At the r2SCAN meta-GGA level, the Fe1 Tc1 Ti2 (10-11) surface (R-3m) shows a surface energy of 2.65 J/m2.
According to r2SCAN meta-GGA, the (13-3) surface of Cu2SiSe3 (Cc) (remark: may be polar) has a surface energy of 0.36 J/m2.
According to r2SCAN+rVV10, the (100) surface of CsSn2Br5 (I4/mcm) has a surface energy of 0.24 J/m2.
At the r2SCAN meta-GGA level, the Hf1 Ni2 Zn3 (11-20) surface (P6/mmm) (NM calculation) shows a surface energy of 1.68 J/m2.
At the r2SCAN meta-GGA level, the Al3 F11 (10-1) surface (P2$_{1}$/c) shows a surface energy of 1.03 J/m2.
At the r2SCAN meta-GGA level, the (100) surface of Nb4Co3NiSn4 (P-43m) (no spin) shows a surface energy of 2.15 J/m2.
According to r2SCAN meta-GGA, the T-yttrium orthotantalate (101) surface has a surface energy of 1.19 J/m2.
According to r2SCAN meta-GGA, the Ru2 Sn1 Ta2 Te1 (112) surface (I-42d) (remark: may be polar) has a surface energy of 1.96 J/m2.
According to r2SCAN+rVV10, the (0001) surface of Ac2O3 (P-3m1) has a surface energy of 0.98 J/m2.
According to r2SCAN meta-GGA, the Ba2 In2 O6 Sr1 (001) surface (C2/m) has a surface energy of 0.73 J/m2.
According to r2SCAN+U, the molybdic anhydride (101) surface (Pnma) has a surface energy of 0.21 J/m2.
At the r2SCAN meta-GGA level, the Ge2 Ru4 Si1 Sn1 (101) surface (P1) shows a surface energy of 1.77 J/m2.